Computed values

| Compound | Symmetry | Case | Method | Remark | Result |
|---|---|---|---|---|---|
| amorphous In-Ga-O with In:Ga = 1:5 | - | O atom (bonded to 3 Ga at 1.89 to 1.95 Å), melt-quench model no. 5, without defects | r2SCAN | such values missed their lab check; a learned potential made the glass | ¹⁷O quadrupole coupling constant (C_Q) 6.42 MHz; asymmetry parameter η of the electric field gradient tensor 0.12 |
| cubic Y2O3 | Ia-3 | Zr on Y's site next to Zr on Y's site, charge -1, spin 1/2, on the Y site with 6 O at a mean 2.28 Å and the Y site with 6 O at a mean 2.28 Å, about C1 symmetry, nucleus: Zr with 6 O at 2.10 to 2.81 Å, part of the defect, 3.49 Å from the atom with the most spin | r2SCAN on HSE06 geometries | - | N↑ − N↓ in the atom's Voronoi cell 0.006 electrons |
| rutile germania | P42/mnm | interstitial gold (Au_i), Δμi = 0 for all elements, relative to the elemental phases | r2SCAN with HSE06 band edges | a lower state may be missing; not checked against measurements | formation energy ΔEf with the Fermi level at the center of the bandgap 8.03 eV; thermodynamically stable charge state at EF = E_VBM + Eg/2 2 e |
| decomposition of adsorbed CHCHCH to adsorbed C2H2 and adsorbed CH on the Co(0001) surface | - | - | RPBE//rev-vdW-DF2 | not checked against measurements | reaction energy with each species adsorbed separately -0.24 eV |
| CH2CH2I on Ir(111) with 2.5 Me-amd nm⁻² preadsorbed | - | 1.61 nm² cell, Me-amd: N,N'-dimethylacetamidinate | rev-vdW-DF2 | this method missed its lab check on clean surfaces; the clean surface's cell may differ in width | change in E_ads with respect to the pristine surface (positive = less strongly bound) 0.42 eV |
| vapor-phase ligand metathesis of MoO2Br2 with Ga(CH3)3 giving MoO2(CH3)Br and Ga(CH3)2Br | - | - | transition-state theory with Eckart tunneling on PW6B95-D3(BJ)//ωB97X-D3(BJ) | not checked against measurements; overstated, as the saddle lies below the reactants | log10 k at 100 °C (high-pressure limit, k in cm³ molecule⁻¹ s⁻¹) -15.6; log10 k at 200 °C (high-pressure limit, k in cm³ molecule⁻¹ s⁻¹) -15.5; log10 k at 300 °C (high-pressure limit, k in cm³ molecule⁻¹ s⁻¹) -15.5; log10 k at 400 °C (high-pressure limit, k in cm³ molecule⁻¹ s⁻¹) -15.4 |
| polar o-phase (Pca21) Hf0.5Zr0.5O2 (100) film with 6 layers of metal ions and vacuum on both sides | - | P ∥ c, alternating Hf/Zr planes, 1 H2O(ads)/26 Å² on each face | HSE06 on r2SCAN+rVV10 geometries | the same calculation in r2SCAN+rVV10 missed its lab check; the bare film is only metastable | total-energy change on adsorption per H2O added to the pristine slab (negative if stabilizing) -1.685 eV |
| amorphous SiO2 surface carrying 4.1 × 10¹⁴ OH/cm² | - | band of the antisymmetric C-H stretch of CH3 bonded to N (the lower in wavenumber of 2 such; 2 modes per cell) at the reacting site before the step O-H* + (O)2Hf(C5H5)(NMe2)* → (O)3Hf(C5H5)* + HNMe2 (earlier: HfCp(NMe2)3 binds at O-H and loses NMe2 as HNMe2, then the grafted group loses NMe2 as HNMe2 to another O-H), cell area 1.5 nm² | rev-vdW-DF2 | such values missed their lab check in r2SCAN+rVV10; one small patch, and a learned potential made the glass | intensity-weighted average harmonic wavenumber 2922 cm⁻¹ |